According to r²SCAN, Cs$_{2}$K$_{3}$NaH$_{4}$F$_{2}$ (space group C2) has an average bond length from Na to its 5 closest atoms of 2.407 Å and an average bond length from K to its 5 closest atoms of 2.634 Å.